We ran DFT-PBEsol on trigonal Ta₂N₃ (#164) (constrained to the V₂N₃ lattice) and found that its computed energy gap is 0.00 eV.
When rhombohedral Ga₅PAs₄ (#160) (ε_biax = +2% in the (0001) plane, all other strains zero) is calculated with DFT-PBE (remark: doubtful: the gap is so narrow that the bands may be crossed or inverted), the computed energy gap is 0.10 eV. When GaP0.2As0.8 (alloy, F-43m) is measured, the band gap is 1.67 eV (polycrystal, 1e+17 carriers per cm³, 300 K, direct, electroreflectance).
We ran PBE+D3(BJ) on rhombohedral NiClI (#160) (at 2 GPa) and found that its largest atomic spin magnetic moment is 1.284 μ_B.
When orthorhombic Ta₅NbC₆ (#47) is calculated with DFT-PBEsol, the longest Ta bond length in the first coordination shell is 2.225 angstrom.
When tetragonal Ba₂SrSn₃O₉ (#123) is calculated with DFT-PBEsol, the cell volume per atom is 13.8 Å³/atom.
When Cd3F2Br2Cl2 (Fmmm) (-1% uniaxial strain along [010]) is calculated with DFT-PBEsol (remark: without LO-TO splitting), the highest Γ-point phonon frequency is 479 1/cm.
We ran DFT-PBEsol on trigonal Mn₂NCl (#156) and found that its density of states within about 0.2 eV of the Fermi energy is 0.802 states/eV per atom, its average v_F is 1.862 10⁵ m/s, its spin polarization near the Fermi level is 63.21 % and its largest atomic spin magnetic moment is 2.931 μ_B.
When trigonal Mg₂ZnO₃ (#164) (biaxial ε_∥ = +1.2%, (0001) plane) is calculated with PBE0@PBE, the computed energy gap is 5.50 eV.